Simulation summary

We ran r²SCAN on HfRhIr₂ intermetallic [#123] and found that its ε_1 at 633 nm is -2.4 and its ε″(633 nm) is 21.

When nickel zinc germanide (Ni₆Zn₂Ge) [#189] is calculated with r²SCAN, the ε_1 at 633 nm is -6.0 and the ε″(633 nm) is 14.

When MgZrCu intermetallic [#189] is calculated with r²SCAN, the ε_1 at 633 nm is -8.6 and the ε″(633 nm) is 17.

We ran r²SCAN on lanthanum magnesium silicide (La₂MgSi₃) [#69] and found that its ε_1 at 633 nm is 2.7 and its ε″(633 nm) is 12.

When La₃Ir₂PtZn₃ intermetallic [#189] is calculated with r²SCAN, the ε_1 at 633 nm is -2.5 and the ε″(633 nm) is 21.

When LaPdAuGa₂ intermetallic [#129] is calculated with r²SCAN, the ε_1 at 633 nm is -6.1 and the ε″(633 nm) is 16.

When Sr2Pd4In3Ga [P-4m2] is calculated with r²SCAN, the ε_1 at 633 nm is -13 and the ε″(633 nm) is 9.1.

When V₂FePt₂ intermetallic [#12] is calculated with r²SCAN, the ε_1 at 633 nm is -0.10 and the ε″(633 nm) is 28.

We ran r²SCAN on calcium vanadium boride (CaVB₄) [#191] and found that its ε_1 at 633 nm is 1.7 and its ε″(633 nm) is 13.

We ran r²SCAN on magnesium rhodium aluminum germanide (Mg₃RhAl₃Ge₂) [#189] and found that its ε_1 at 633 nm is 6.6 and its ε″(633 nm) is 23.

We ran r²SCAN on Ca4AgAuN [Cmcm] and found that its ε_1 at 633 nm is 0.20 and its ε″(633 nm) is 5.9.

We ran r²SCAN on TiCuZn intermetallic [#189] and found that its ε_1 at 633 nm is -4.2 and its ε″(633 nm) is 24.

We ran r²SCAN on Zn₄Ga₄Al intermetallic [#139] and found that its ε_1 at 633 nm is -47 and its ε″(633 nm) is 31.

When ScZr₅Ru₄ intermetallic [#123] is calculated with r²SCAN, the ε_1 at 633 nm is 6.3 and the ε″(633 nm) is 25.

We ran r²SCAN on calcium silver oxide (Ca₃AgO₄) [#221] and found that its ε_1 at 633 nm is 0.15 and its ε″(633 nm) is 0.41.

When Zr₂NiRh₅ intermetallic [#55] is calculated with r²SCAN, the ε_1 at 633 nm is 2.4 and the ε″(633 nm) is 16.